Calculations on Rb2KTlI4 in P2/m with r²SCAN+rVV10 shifted to the HSE06 gap yield an energy at which direct absorption first reaches 1 per micrometre of 4.31 eV, a calculated energy difference ΔE (absorption onset minus band gap) of 0.07 eV, an energy at which direct absorption first reaches 10 per micrometre of 4.76 eV, a direct optical absorption coefficient α at λ = 589 nm of 0.00 per μm and an ideal solar conversion efficiency of a 0.5 micron thick PV cell without phonon-assisted absorption of 0.0 %.
Calculations on Cs2K4Mg2O5 in C2/m with r2SCAN yield an atomic volume of 22 A^3/atom.
Calculations on C9H5BrO2 in P21 with r²SCAN+rVV10 yield a Bader volume averaged over C sites of 9.7 Å^3, a Bader volume averaged over H sites of 5.9 Å^3, a Bader volume averaged over O sites of 15.9 Å^3 and a Bader volume averaged over Br sites of 33.2 Å^3.
With r²SCAN+rVV10, we obtain for K2TlScCl6 in R3 an E_above_hull of 49 meV/atom, a cohesive energy of 3.80 eV atom⁻¹, a volumetric mass density of 2.94 g/cm^3 and a formation energy with SOC of -2.151 eV atom⁻¹.
With r2SCAN, we obtain for VCrAl in I4mm a formation energy per atom of -0.2 eV atom⁻¹.
Calculations on Y4PtAg3 in Pmm2 with r2SCAN yield an Im ε_inter at ħω = 3 eV of 6.2 and an Im ε_inter at ħω = 5 eV of 5.3.
Calculations on Sr2AgAu in P21/m with r2SCAN yield a shear modulus of 16.9 GPa, a Young's modulus E of 43.8 GPa, a Poisson ratio (ν) of 0.30, a volumetric mass density of 6.55 g/cm^3, a B of 36.1 GPa and an elastic anisotropy (universal index) of 0.21.
With r2SCAN, we obtain for Rh5IrGa6 in Immm an electron occupation of the 4p subshell per gallium atom of 2.0 and a mean energy of the filled gallium 4p states measured from the Fermi level of -5.10 eV.
With HSE06, we obtain for Na3PaO4 in Cmmm a calculated bandgap of 5.0 eV.
Calculations on Mn4Ta2O9 in Cc with r²SCAN+U shifted to the HSE06 gap yield an energy at which direct absorption first reaches 1 per micrometre of 4.07 eV, a calculated energy difference ΔE (absorption onset minus band gap) of 0.08 eV, an energy at which direct absorption first reaches 10 per micrometre of 4.29 eV, a direct optical absorption coefficient α at λ = 589 nm of 0.00 per μm and an ideal solar conversion efficiency of a 0.5 micron thick PV cell without phonon-assisted absorption of 0.0 %.
Calculations on Li2PtO3 in C2/m with r2SCAN yield a calculated volume deformation potential of the minimum direct band gap of -1.49 eV and a B of 115 GPa.
With r2SCAN, we obtain for Ca5CuGa4 in P4/mmm a hyperbolic window width of 0.00 eV and an interband ε2 averaged over 800–2500 nm of 22.
With r²SCAN shifted to the HSE06 gap, we obtain for Ba2AlTaS6 in R-3m an ordinary refractive index at 589 nm of 3.65 and an index of refraction for c-polarized light (589 nm) of 4.16.
Calculations on Sr6ZnIn5 in Cmmm with r2SCAN yield a wavelength of the dip in reflectivity of 580 nm and a reflectance at the local minimum of the reflection spectrum of 56 %.
With r2SCAN, we obtain for Eu6TeO12 in R-3 an ab-plane effective electron mass of 7.4 mₑ and an electron effective mass along the c axis of 25 mₑ.
Calculations on Ca2Pd4Sn3Bi in P-4m2 with r2SCAN yield a Drude plasma frequency of 4.77 eV, a root-mean-square Fermi velocity of 6.79 ×10⁵ m/s, an interconnect figure of merit ρλ of 15.2 ×10⁻¹⁶ Ω m², a smallest principal plasma frequency of 2.90 eV, a maximum Drude plasma frequency of 5.48 eV and a figure of merit ρλ along the optimal transport axis of 11.5 ×10⁻¹⁶ Ω m².
Calculations on Na2CdGe2S6 in Cc with r2SCAN yield a C44 of 16.2 GPa, a C55 of 9.8 GPa, a C66 of 14.4 GPa, a C15 of 0.3 GPa, a C25 of 3.0 GPa and a C35 of 1.4 GPa.
With r²SCAN + SOC, we obtain for C7H5Cl2NO in Cc a magnitude of the valence-band spin splitting of 0.00 meV and a CB spin splitting of 0.00 meV.
Calculations on Fr2VCl5 in P4/mmm with r²SCAN+U+rVV10 yield a V-site μ_spin magnitude (incl. SOC) of 1.76 Bohr magnetons.
With r²SCAN shifted to the HSE06 gap, we obtain for Ba(SH)2 in Pnma a n (E ∥ a, λ = 589 nm) of 1.86, a n (E ∥ b, λ = 589 nm) of 1.86 and an index of refraction for c-polarized light (589 nm) of 1.91.
With HSE06, we obtain for MgCd2Te3 in Cc a calculated minimum direct band gap of 2.15 eV, a calculated electronic band gap Eg with SOC included of 1.86 eV and a calculated direct band gap with SOC of 1.86 eV.
With r2SCAN, we obtain for LaPdCuGa in R3m a Drude plasma frequency of 4.93 eV, a root-mean-square Fermi velocity of 5.56 ×10⁵ m/s, an interconnect figure of merit ρλ of 13.1 ×10⁻¹⁶ Ω m², a smallest principal plasma frequency of 2.78 eV, a maximum Drude plasma frequency of 5.71 eV and a figure of merit ρλ along the optimal transport axis of 9.93 ×10⁻¹⁶ Ω m².
With r2SCAN, we obtain for AgTi4S8 in F-43m a Drude plasma frequency of 1.74 eV, a root-mean-square Fermi velocity of 2.18 ×10⁵ m/s and an interconnect figure of merit ρλ of 37.1 ×10⁻¹⁶ Ω m².
With r2SCAN, we obtain for Sc6Pt2In in Immm a color coordinate L* of 77, a CIELAB a* of 2, a CIE b* of 7 and a CIELAB chroma C* of 7.